Task: estimate the r2SCAN meta-GGA result for AlInCd3O6 [R3m, No. 160].
Answer: lattice constant a 3.407 Å and unit cell dimension c 44.82 Å

Task: estimate the DFT (PBEsol) result for an arsenic atom occupying a phosphorus lattice site (AsP) (site 2 of 2) in Sc8P3S4 [C2/m, No. 12] (substituted fraction x = 1/6).
Answer: ΔE_sub 0.48 eV

Q: What does HSE06 hybrid DFT give for the (010) surface plane of Ru3TiSc2Si3 [Amm2, No. 38] (11.6 Å thick)?
A: The calculated energy band gap is 0.00 eV.

Task: estimate the HSE06 hybrid DFT result for a neutral Cd-on-Hg antisite in Mg3Cd2HgTe6 [P3m1] (48-atom cell).
Answer: calculated widest gap in the density of states around E_F 1.521 eV and calculated energy gap between occupied and unoccupied states 1.521 eV

Q: What does DFT (PBEsol) give for the (11-20) surface plane of GaIn3PSb3 [R3m, No. 160] (6.6 Å thick)?
A: The electron affinity (EA) is 4.55 eV.

Task: estimate the r2SCAN+rVV10 result for a neutral vacancy on the cobalt sublattice (VCo) in CoGeTe [Pbca, No. 61] (24 atoms per supercell, pure elements as reference).
Answer: defect formation energy 1.96 eV

Q: What does DFT (PBEsol) give for a neutral O vacancy (site 2 of 4) in WV2IrO8 [Imm2] (36-atom cell, from the pure elements) (remark: doubtful)?
A: The defect formation energy is 4.40 eV.

Q: What does r2SCAN+rVV10 give for the (001) surface plane of PdSrSi [P2_13, No. 198] (6.5 Å thick) (remark: doubtful: it includes the strain energy of another functional's geometry)?
A: The surface energy is 1.24 J/m^2.

Task: estimate the PET-OMat-S (machine-learned potential) result for InHfSc2 [P4/mmm, No. 123].
Answer: G_VRH 41.02 GPa, E_VRH 103.2 GPa, elastic stiffness coefficient c11 123.8 GPa, elastic stiffness coefficient c12 30.59 GPa, elastic stiffness coefficient c13 59.53 GPa and elastic stiffness coefficient c33 92.56 GPa

Task: estimate the DFT (PBEsol) result for the (100) surface plane of Al4RhRu3 [I4/mmm, No. 139] (8.4 Å thick).
Answer: density of states within about 0.2 eV of the Fermi energy 0.768 states/eV per atom

Q: What does HSE06 hybrid DFT give for the (001) surface plane of MoW6 [I4/mmm, No. 139] (11.0 Å thick) (remark: doubtful: it includes the strain energy of another functional's geometry)?
A: The surface energy is 4.64 J/m^2.

Task: estimate the rev-vdW-DF2 result for the (010) surface plane of Al2CuSe3I [Cm, No. 8] (7.8 Å thick) (remark: doubtful: it includes the strain energy of another functional's geometry).
Answer: surface energy 0.54 J/m^2